With vdW-DF2, we obtain for Ti2PdAg (Fm-3m) a magnetic moment per atom of 0.48 μB/atom. With rev-vdW-DF2, we obtain for Ba3Ti2S6 (I4/mmm) (ε_biax = +1% in the (001) plane) a magnetic moment per atom of 0.04 μB/atom. With r2SCAN, we obtain for Fe3PdC (Pm-3m) a magnetic moment per atom of 1.75 μB/atom. With rVV10, we obtain for Re2MoS4Se2 (P-6m2) a magnetic moment per atom of 0.03 μB/atom. Calculations on Co2CuAl2 (Cm) with HISS yield a magnetic moment per atom of 0.73 μB/atom. Calculations on CsNaMoCl6 (P312) (ε_biax = +2.4% in the (0001) plane) with r2SCAN+rVV10 yield a magnetic moment per atom of 0.22 μB/atom. With PBEsol, we obtain for Mn2RhGe (P4/mmm) a magnetic moment per atom of 1.31 μB/atom. With BEEF-vdW, we obtain for SnFe3Ge2 (P6/mmm) (-1.5% uniaxial deformation along [11-20], cell otherwise fixed) a magnetic moment per atom of 0.80 μB/atom.